Computed values

PbCl2-type EuF2 by r²SCAN -> bulk modulus 77 GPa; vs observed: EuF2 (fluorite, Fm-3m): bulk modulus 64.4 GPa (300 K, adiabatic, ultrasonic pulse)
Al3VO6 (space group Pna21), (010) surface by r2SCAN+U -> surface energy 1.69 J/m²